[PBEsol on r2SCAN geometries] ruthenium interstitial in amorphous GeO2, defect charge +1, EF at mid-gap, mean over cells (lowest-energy site in each) (remark: not checked against measurements; a learned potential made the glass): dissolution energy relative to bulk Ru = 2.39 eV, dissolution energy with respect to a free Ru atom = -5.38 eV
[PBEsol on r2SCAN geometries] Ti in P63/mmc, interstitial Be (remark: not checked against measurements): dissolution energy of Be, referenced to bulk Be = 1.68 eV
[RPBE on r2SCAN geometries] trinickel silicide (Ni3Si) in Pm-3m, substitutional Cu impurity at the Ni site (Cu_Ni), chemical potentials bounded by the elemental phases or spontaneous vacancy formation, competing compounds not considered (remark: not checked against measurements): Cu impurity formation energy in the Ni-rich limit, referenced to bulk Cu = 0.43 eV, Cu impurity formation energy in the Si-rich limit, referenced to bulk Cu = -0.14 eV
[r2SCAN] titanium monosilicide (TiSi) in Pnma, substitutional Ge impurity at the Ti site (Ge_Ti) (remark: not checked against measurements): Ge impurity formation energy, referenced to bulk Ge and bulk Ti = 4.55 eV
[r2SCAN] palladium silicide (Pd2Si) in P-62m, substitutional Be impurity at the Si site (Be_Si), lowest-energy inequivalent site (remark: not checked against measurements): Be impurity formation energy, referenced to bulk Be and bulk Si = 0.73 eV
[r2SCAN+rVV10 on r2SCAN geometries] titanium interstitial in amorphous AlN, defect charge +3, EF at mid-gap, mean over cells (lowest-energy site in each) (remark: not checked against measurements; a learned potential made the glass; charge or spin leaves the guest in some cells): dissolution energy relative to bulk Ti = 0.95 eV, dissolution energy with respect to a free Ti atom = -3.92 eV
[r2SCAN] OsAl intermetallic in Pm-3m, substitutional La impurity at the Os site (La_Os), chemical potentials bounded by the elemental phases or spontaneous vacancy formation, competing compounds not considered (remark: not checked against measurements): La impurity formation energy in the Os-rich limit, referenced to bulk La = 3.14 eV, La impurity formation energy in the Al-rich limit, referenced to bulk La = 2.26 eV
[PBEsol on r2SCAN geometries] zirconium carbide (ZrC) in Fm-3m, substitutional Na impurity at the Zr site (Na_Zr) (remark: not checked against measurements): Na impurity formation energy, referenced to bulk Na and bulk Zr = 7.34 eV
[RPBE on r2SCAN geometries] tungsten interstitial in amorphous Ti37Al27C36, seeded in the largest open-volume sites and relaxed, site-averaged (remark: not checked against measurements; a learned potential made the glass; an estimate, as the glass settled further at some sites): dissolution energy relative to bulk W = 0.98 eV
[r2SCAN] added La atom in a-SiCN:H (H content 39 at.%), defect charge +1, EF at mid-gap, mean over cells (lowest-energy site in each) (remark: not checked against measurements; the glass is a bond-switching model): dissolution energy relative to bulk La = -1.07 eV
[PBEsol on rescaled r2SCAN geometries] ditantalum nitride (Ta2N) in P-31m, bound Br–vacancy pair, with the vacancy on the N site,, lowest-energy N site, Br coordinated by 6 Ta and 3 N, vacancy formation energy included, Br from HBr releasing H2, N referenced to the pure element (remark: not checked against measurements): heat of solution without zero-point correction = 8.90 eV, dissolution energy with r2SCAN zero-point correction = 8.92 eV
[r2SCAN] Ni2Al3 intermetallic in P-3m1, substitutional Ca impurity at the Ni site (Ca_Ni) (remark: not checked against measurements): Ca impurity formation energy, referenced to bulk Ca and bulk Ni = 4.82 eV
[PBEsol on r2SCAN geometries] purple plague (AuAl2) in Fm-3m, substitutional Ni impurity at the Au site (Ni_Au) (remark: not checked against measurements): Ni impurity formation energy, referenced to bulk Ni and bulk Au = -0.04 eV
[RPBE on r2SCAN geometries] an extra Ag atom in amorphous W39Si23N38, relaxed from the largest voids, mean over sites (remark: not checked against measurements; a learned potential made the glass; an estimate, as the glass settled further at some sites): dissolution energy relative to bulk Ag = 1.06 eV
[RPBE on rescaled r2SCAN geometries] divanadium nitride (V2N) in P-31m, C in an interstitial position (C_i), lowest-energy site, diamond reference for C (remark: not checked against measurements; the lowest interstitial has a host atom off its site, which may take a high barrier to reach; in the undisturbed crystal it would dissolve less, bind to vacancies more strongly and perhaps move faster): heat of solution without zero-point correction = -0.04 eV
[optB86b-vdW on r2SCAN geometries] vanadium aluminum carbide (V2AlC) in P63/mmc, substitutional Ti impurity at the Al site (Ti_Al) (remark: not checked against measurements): Ti impurity formation energy, referenced to bulk Ti and bulk Al = 0.57 eV
[optB86b-vdW on r2SCAN geometries] hafnium nitride (HfN) in Fm-3m, substitutional Rh impurity at the N site (Rh_N) (remark: not checked against measurements): solution energy of Rh relative to bulk Rh and N2 = 6.19 eV
[PBEsol on rescaled r2SCAN geometries] titanium diboride (TiB2) in P6/mmm, bound F–vacancy pair, with the vacancy on the B site,, F coordinated by 3 Ti and 4 B, vacancy formation energy included, F referenced to F2 gas and removed B to elemental B (remark: not checked against measurements): heat of solution without zero-point correction = 3.75 eV, dissolution energy with r2SCAN zero-point correction = 3.80 eV
[PBEsol on r2SCAN geometries] zirconium diboride (ZrB2) in P6/mmm, substitutional Fe impurity at the B site (Fe_B), chemical potentials bounded by the elemental phases or spontaneous vacancy formation, competing compounds not considered (remark: not checked against measurements; may not be converged with the cell's size): Fe impurity formation energy in the Zr-rich limit, referenced to bulk Fe = 2.40 eV, Fe impurity formation energy in the B-rich limit, referenced to bulk Fe = 4.02 eV
[RPBE on r2SCAN geometries] platinum dialuminide (PtAl2) in Fm-3m, substitutional Ni impurity at the Al site (Ni_Al) (remark: not checked against measurements): Ni impurity formation energy, referenced to bulk Ni and bulk Al = 1.28 eV
[HSE06 on r2SCAN geometries] rhodium interstitial in amorphous SrTiO3, defect charge +1, EF at mid-gap, mean over cells (lowest-energy site in each) (remark: not checked against measurements; a learned potential made the glass): dissolution energy with respect to a free Rh atom = -3.60 eV
[PBEsol on rescaled r2SCAN geometries] dimolybdenum carbide (Mo2C) in Pbcn, O in an interstitial position (O_i), O at its most stable position, relative to O2 gas (remark: not checked against measurements; the lowest interstitial has a host atom off its site, which may take a high barrier to reach; in the undisturbed crystal it would dissolve less, bind to vacancies more strongly and perhaps move faster): heat of solution without zero-point correction = -0.38 eV, dissolution energy with r2SCAN zero-point correction = -0.31 eV
[r2SCAN] dinickel silicide (Ni2Si) in Pnma, substitutional Ru impurity at the Si site (Ru_Si), chemical potentials bounded by the elemental phases or spontaneous vacancy formation, competing compounds not considered (remark: not checked against measurements): Ru impurity formation energy in the Ni-rich limit, referenced to bulk Ru = 1.43 eV, Ru impurity formation energy in the Si-rich limit, referenced to bulk Ru = 3.01 eV
[RPBE on r2SCAN geometries] HfC in Fm-3m, Mo on Hf's site, rich limits set by the pure elements or spontaneous vacancies, ignoring other compounds (remark: not checked against measurements): Mo impurity formation energy in the Hf-rich limit, referenced to bulk Mo = 1.24 eV, Mo impurity formation energy in the C-rich limit, referenced to bulk Mo = 0.12 eV